Calculated properties

[r2SCAN] Ag2GeHgS4 (Pc, #7), neutral vacant Ag site (Va_Ag): net magnetic moment of the vacancy supercell relative to the pristine supercell = 0.00 μB
[PBEsol] LiBa3Ir2O9 (P63/mmc), neutral O vacancy: net magnetic moment of the vacancy supercell relative to the pristine supercell = 1.12 μB
[r²SCAN+rVV10] Ba2InSbSe5 (Cmc21, #36), neutral vacant Se site (Va_Se): net magnetic moment of the vacancy supercell relative to the pristine supercell = 0.00 μB
[r²SCAN+rVV10] Ag2BeSiTe4 (I-4, #82), neutral vacant Si site (Va_Si): net magnetic moment of the vacancy supercell relative to the pristine supercell = 0.00 μB
[r2SCAN] ZnBeSi2N4 (Pc), neutral N vacancy: net magnetic moment of the vacancy supercell relative to the pristine supercell = 1 μB
[r2SCAN] LiBiSiO4 (Pna21), neutral Si vacancy: net magnetic moment of the vacancy supercell relative to the pristine supercell = 0.00 μB
[r2SCAN] AlNSc2 (C2/c, #15), neutral vacant Al site (Va_Al): net magnetic moment of the vacancy supercell relative to the pristine supercell = 0.85 μB
[r2SCAN] La2ZnPtO6 (P21/c), neutral O vacancy: net magnetic moment of the vacancy supercell relative to the pristine supercell = 0.00 μB